When CdHg3SSe2Te [Cm] is calculated with hybrid DFT (HSE06), the electron effective mass is 0.03 m0. We ran DFT-PBEsol on Cs2ZnH4 [I4/mmm] (remark: without LO-TO splitting) and found that its ω<sub>max</sub>(Γ) is 1246 1/cm. When InAl<sub>3</sub>P<sub>4</sub> [Amm2] (at the lattice parameters of InAl<sub>3</sub>As<sub>4</sub>) is calculated with HISS, the computed band gap E<sub>g</sub> is 2.54 eV. We ran PET-MAD-S 1.6 (machine-learned potential) on SrPtF [R-3m] and found that its bulk modulus K is 92 GPa.